Simulation summary

The (110) surface of CsCl-type CsBr in Pm-3m (15.0 Å film) was studied in r2SCAN+D3(BJ) (remark: doubtful: it includes the strain energy of another functional's geometry), where its surface energy equals 0.23 J/m².